The (0001) face of AuMg₃ (P6₃/mmc) (12.8 Å film) was studied in PET-MAD-S 1.6 (machine-learned potential), where its surface energy equals 1.0 J/m².
The (110) face of zinc blende aluminum phosphide (11.7 Å film) was studied in PET-MAD-S 1.6 (machine-learned potential), where its surface energy equals 1.0 J/m².
The (110) face of zinc blende gallium antimonide (F4̄3m) (8.8 Å film) was studied in revPBE (remark: doubtful: it includes the strain energy of another functional's geometry), where its surface energy equals 0.4 J/m².
The (112̄0) face of As₂In₃P (P3m1) (4.3 Å film) was studied in PET-OMat-S+D3(BJ) (machine-learned potential), where its surface energy equals 0.6 J/m².
The (110) face of BaCa₈Sr (P4/m) (18.6 Å film) was studied in PET-OMAD-S (machine-learned potential), where its surface energy equals 0.5 J/m².
The (112̄0) face of HfN (hafnium nitride) (P6₃/mmc) (9.4 Å film) was studied in LDA (remark: doubtful: it includes the strain energy of another functional's geometry), where its surface energy equals 3.1 J/m².
The (110) face of zinc blende cadmium sulphide (F4̄3m) (10.4 Å film) was studied in LDA (remark: doubtful: it includes the strain energy of another functional's geometry), where its surface energy equals 0.5 J/m².
Within GGA-PBEsol, the (010) face of LiTaO₃ (lithium tantalate) (Cmcm) (7.5 Å film) is found to have a surface energy of 3.1 J/m².
Within GGA-PBE, the (001) surface of rock-salt MgS (Fm-3m) (5.2 Å film) (remark: doubtful: it includes the strain energy of another functional's geometry) is found to have a surface energy of 0.3 J/m².
Within GGA-PBEsol, the (001) face of AuBe (P2₁3) (9.3 Å film) is found to have a surface energy of 1.3 J/m².
The (001) face of rock salt lead telluride (9.6 Å film) was studied in GGA-PBE (remark: doubtful: it includes the strain energy of another functional's geometry), where its surface energy equals 0.2 J/m².
Within r²SCAN, the (110) face of Ru₂TaTi (P4/mmm) (6.6 Å film) (remark: doubtful: it includes the strain energy of another functional's geometry) is found to have a surface energy of 2.5 J/m².